DFT results

Formula & Space group & Case & Functional & Remark & Work function [eV] \\
\hline
FeScC2 & P4/nmm & (100) surface plane, film thickness 9.9 Å & PBEsol & - & 4.0 \\
AgW6 & C2/m & (001) surface plane, film thickness 10.5 Å & optB88-vdW & - & 3.8 \\
Co7Ni2 & P-31m & (0001) surface, 12.0 Å film & PBEsol & - & 5.2 \\
CuPt2Co2 & Imm2 & (010) surface plane, film thickness 5.4 Å & PBEsol & - & 5.1 \\
Cu5Pd2Rh & I4/mmm & (100) surface plane, film thickness 3.8 Å & LDA & - & 5.2 \\
FePtO2 & - & (11-20) thin film, ca. 8 Å thick, in the ordered crystal's own setting, outermost Fe sites occupied by Ni & r2SCAN & doubtful: the cells may be in different spin or electronic states, so their differences needn't come from the stated change & 4.5 \\
RhCaSiN & P4/nmm & (100) surface plane, film thickness 5.8 Å & GAM & doubtful & 3.7 \\
Ni5Ir & Cm & (010) surface plane, film thickness 7.6 Å & vdW-DF & - & 4.4 \\
Pt3Pd & P63/mmc & (10-10) surface, 9.4 Å film & TASK & - & 5.1 \\
Zr4C2SbS & P-6m2 & (11-20) surface plane, film thickness 8.5 Å & r2SCAN & - & 3.6 \\
ZnAu4Mg3 & P4/mmm & (110) surface plane, film thickness 9.2 Å & r2SCAN+SOC & - & 4.3 \\
ZnRu2W & Fm-3m & (110) surface plane, film thickness 6.4 Å & PBEsol & - & 4.9 \\
Ir4Mn & I4/m & (110) surface plane, film thickness 8.5 Å & HISS & not the ground state & 5.1 \\
Ga2Ti3N & P4132 & (001) surface plane, film thickness 10.2 Å & SOGGA & - & 3.7 \\
AlCu2 & I41/amd & (001) surface plane, film thickness 22.2 Å & PBEsol & - & 4.5 \\
Ni2ZrMg & - & (010) thin film, ca. 10 Å thick, in the ordered crystal's own setting, outermost Mg sites occupied by Cd & HSE06 & - & 3.9 \\
GaCu2Ti3 & P4/mmm & (110) surface plane, film thickness 5.9 Å & HSE06 & - & 3.9 \\
WIr2Ga & P4/mmm & (110) surface, 4.0 Å film & HSE06 & - & 4.9 \\
FeMo2Ta3 & P4/mmm & (110) surface plane, film thickness 6.7 Å & PBEsol & - & 4.8 \\
SnPd5 & C2/m & (100) surface plane, film thickness 12.4 Å & rev-vdW-DF2 & - & 4.8 \\
In2Pd4Ca & - & (100) thin film, around 8 Å in thickness, indices relative to the ordered structure's axes & HISS & - & 4.3 \\
ZnNi4O5 & Immm & (001) surface plane, film thickness 14.6 Å & PBEsol & not the ground state; doubtful: the cells may be in different spin or electronic states, so their differences needn't come from the stated change & 4.6 \\
Pd4W & I4/m & (001) surface plane, film thickness 7.6 Å & HSE06 & - & 4.8 \\
SnPdAu2 & I-4m2 & (100) surface plane, film thickness 6.1 Å & r2SCAN & - & 4.7 \\